DFT results

Within hybrid DFT (HSE06), an In–Ga defect pair (In_Si–Ga_Si) in Si (silicon) (charge -1, spin 1/2, about C3v symmetry, nucleus: Si with 3 Si at 2.33 to 2.34 Å and 1 In at 2.52 Å, 4.2 Å from the atom with the most spin, mean of 3 alike) (remark: the isotropic part lacks core polarization) is found to have a ²⁹Si isotropic hf coupling (A_xx + A_yy + A_zz)/3 of -6.74 MHz and a silicon-29 dipolar hyperfine coupling constant (A∥ − A_iso)/2 of -3.24 MHz.